## monoclinic ordered TaW<sub>0.25</sub>Mo<sub>0.75</sub>N<sub>2</sub> (#12)
r2SCAN results
volume: 10.4 A^3/atom

## rhombohedral Hf<sub>2</sub>WTi<sub>2</sub>C<sub>5</sub> (hafnium tungsten titanium carbide) (#160), ε_[1-100] = +1.5%, uniaxial
MACE-MPA-0 (machine-learned potential) results
volume: 11.3 A^3/atom

## trigonal ordered Mg<sub>0.125</sub>Cd<sub>0.25</sub>Zn<sub>0.625</sub>Te (#156)
PBEsol results
computed smallest direct gap: 0.785 eV

## triclinic BiFeVO<sub>5</sub> (bismuth iron vanadium oxide) (#2)
PBE+U results
cell length a: 5.368 Å
cell length b: 7.064 Å
c-axis length: 7.104 Å

## monoclinic La<sub>2</sub>AlLuO<sub>6</sub> (lanthanum aluminum lutetium oxide) (#6)
r2SCAN results
electron effective mass m*: 0.53 m_0

## orthorhombic Ge2 Nb1 O6 Zr1 (#25)
optB88-vdW results
average DOS within approximately ±0.2 eV of the Fermi level: 0.238 states/eV per atom

## cubic VCoSi (vanadium cobalt silicide) (#216)
PBE results
remark: without LO-TO splitting
highest optical phonon frequency at Γ: 355 1/cm

## GaAl3N4 (R-3m), -0.75% biaxial strain in the (11-20) plane
PBE results
E<sub>strained</sub> − E<sub>unstrained</sub>: 1.985 meV per atom
avg. in-plane stress (+ = tension): -4.718 GPa

## SnCdSeTe (P4/nmm)
LDA results
volume: 26.1 A^3/atom

## trigonal Ge2 Mg1 O5 Zr1 (#156), (0001) biaxial strain, ε = +0.75%
LDA results
direction-averaged hole mass m<sub>h</sub> (harmonic mean): 3.914 m_0

## MgCdS2 (P3m1), +4.5% uniaxial strain along [11-20]
PBE results
cell length a: 4.101 Å
c-axis length: 6.584 Å
theoretical density: 3.372 g/cm³
mean nearest-neighbor separation: 2.495 Å
shortest S–neighbor distance in the first coordination shell: 2.474 Å
longest S bond length in the first coordination shell: 2.567 Å

## orthorhombic ordered InSe<sub>0.5</sub>S<sub>0.5</sub> (#31), (001) biaxial strain, ε = +0.8%
MACE-MPA-0 (machine-learned potential) results
volume: 27.4 A^3/atom

## tetragonal ordered Cs<sub>0.5</sub>Rb<sub>0.5</sub>Cl<sub>0.5</sub>I<sub>0.5</sub> (#99), (001) biaxial strain, ε = -1.2%
GW (G₀W₀@LDA) results
computed band-gap energy: 6.35 eV

## PbSi2C2Sn (P3m1)
LDA results
remark: doubtful
average DOS within approximately ±0.4 eV of the Fermi level: 0.243 states/eV per atom

## orthorhombic SrZrO<sub>3</sub> (#62)
PBEsol results
remark: doubtful
direction-averaged hole mass m<sub>h</sub> (harmonic mean): 3.266 m_0

## rhombohedral Co-Pd-Ni compound Co<sub>3</sub>Pd<sub>2</sub>Ni<sub>2</sub> (#160)
EAM (force field) results
volume: 12.4 A^3/atom